crystal; symmetry; system; theory; remark; result
c-BN; -; Ce_B; r²SCAN with HSE06 band edges; not checked against measurements; "maximum stable charge state, q_max 1 e; lowest stable charge state q 0.00 e"
rhombohedral BaTiO3; R3m, no. 160; substitutional vanadium impurity at the Ti site; r²SCAN with HSE06 band edges; this method missed its lab check; "maximum stable charge state, q_max 1 e; lowest stable charge state q -2 e"
zinc-blende BAs; -; I_As; hybrid DFT (HSE06); -; "maximum stable charge state, q_max 2 e; lowest stable charge state q 0.00 e"
MgZn7Se8; F-43m; Rh on Zn's site, an ordered alloy, on the 4b site with 4 Se neighbours at a mean 2.47 Å; DD-RSH-CAM; -; "maximum stable charge state, q_max 1 e; lowest stable charge state q -1 e"
MgZn3Se4; P-43m; Na on Mg's site, an ordered alloy; hybrid DFT (HSE06); "a lower state may be missing; a further charge may be stable; not checked against measurements"; "maximum stable charge state, q_max 1 e; lowest stable charge state q -1 e"
InAl3P4; P-43m; interstitial Au, an ordered alloy; hybrid DFT (HSE06); "a lower state may be missing; this method missed its lab check"; "maximum stable charge state, q_max 1 e; lowest stable charge state q -1 e"
cubic AlSb; -; Ag_i; DD-RSH-CAM; "a lower state may be missing; this method missed its lab check"; maximum stable charge state, q_max 1 e
α-quartz GeO2; P3121; interstitial Fe; DD-RSH-CAM; "a lower state may be missing; a charge may not be stable; the carriers may be the host's own; this method missed its lab check"; maximum stable charge state, q_max 4 e